DFT results

Co2ZnAl3(110) slab (space group P4/mmm, No. 123), 4.0 Å thick film
functional: r2SCAN+rVV10
surface energy: 1.80 J/m2

CaZnAsH(11-20) slab (space group R-3m, No. 166), 4.1 Å thick film
functional: r2SCAN
surface energy: 0.65 J/m2

CaNiAsN (space group P4/nmm), (100) surface, 3.7 Å film
functional: PBEsol
surface energy: 1.07 J/m2

NaIBr3(001) slab (space group P-1, No. 2), 16.1 Å thick film
functional: WC
remark: doubtful: it includes the strain energy of another functional's geometry
surface energy: 0.04 J/m2

Ta2WN3(11-20) slab (space group P-6m2, No. 187), 5.8 Å thick film
functional: r2SCAN+SOC
remark: doubtful: it includes the strain energy of another functional's geometry
surface energy: 2.73 J/m2

TiMo (space group Pmmn), (100) surface, 11.1 Å film
functional: PBEsol
surface energy: 2.48 J/m2

HfPtNiIn(110) slab (space group F-43m, No. 216), 4.5 Å thick film
functional: HISS+SOC
remark: doubtful: it includes the strain energy of another functional's geometry
surface energy: 1.60 J/m2

ordered HgSe0.5Te0.5(110) slab (space group Pmn21, No. 31), 4.0 Å thick film
functional: r2SCAN
surface energy: 0.20 J/m2